First-principles data

compound, space group, system, method, remark, result
AgNaGeS3, "P21, no. 4", -, DFT-PBE, doubtful, hole effective mass m_h* harmonically averaged over directions 1.335 m_0
Sn5GeC6, P31m, -, DFT-PBEsol, -, hole effective mass m_h* harmonically averaged over directions 0.293 m_0; G_VRH 97.51 GPa; Hill-averaged Young's modulus 238.1 GPa; maximum phonon frequency at Γ (simulation cell) 668.3 1/cm; mixing energy relative to SnC and GeC in the P63mc structure 17.35 meV per atom; VRH Poisson's ratio 0.221
AlIn4As2P2Sb, "C2, no. 5", -, DFT-PBEsol, -, hole effective mass m_h* harmonically averaged over directions 0.071 m_0; mixing energy relative to In4AlP4Sb and In4AlAs4Sb in the I-4 structure 1.324 meV per atom
Al2GaInO6, "R3, no. 146", -, RPBE, doubtful, hole effective mass m_h* harmonically averaged over directions 1.736 m_0
Sc2GaAlO6, R3, -, DFT-PBE, -, hole effective mass m_h* harmonically averaged over directions 1.171 m_0
ZnHfO3, R3c, -, DFT-r2SCAN, -, hole effective mass m_h* harmonically averaged over directions 2.896 m_0
Pb2Cs2ICl3Br2, "Fmmm, no. 69", -, PBE+D3, -, hole effective mass m_h* harmonically averaged over directions 0.163 m_0; maximum phonon frequency at Γ (simulation cell) 229.6 1/cm
CdCl2, P-4m2, "sheet, 2 layers", r2SCAN+rVV10, -, hole effective mass m_h* harmonically averaged over directions 1.345 m_0
MoO3-II, P21/m, "sheet, 1 layer", rev-vdW-DF2, -, hole effective mass m_h* harmonically averaged over directions 1.191 m_0
Sn2HfS6, "C2/m, no. 12", "isolated sheet, number of layers: 1", DFT-r2SCAN, -, hole effective mass m_h* harmonically averaged over directions 0.396 m_0
GaIn3Te4, "Pm, no. 6", "isolated sheet, number of layers: 1", DFT (LDA), -, hole effective mass m_h* harmonically averaged over directions 3.023 m_0
Ga4TeSeS2, "Cm, no. 8", "isolated sheet, number of layers: 1", MS2, -, hole effective mass m_h* harmonically averaged over directions 0.209 m_0
Al6As4BiSb, "C222, no. 21", -, PBE+D3(BJ), -, hole effective mass m_h* harmonically averaged over directions 0.177 m_0
Al2InB3N6, "Cm, no. 8", -, DFT-PBE, doubtful, hole effective mass m_h* harmonically averaged over directions 1.415 m_0
WMoTe4, C2/m, -, DFT (LDA), doubtful, hole effective mass m_h* harmonically averaged over directions 1.520 m_0
Ge4HfSn2SiO16, "P1, no. 1", -, DFT-PBE, -, hole effective mass m_h* harmonically averaged over directions 4.636 m_0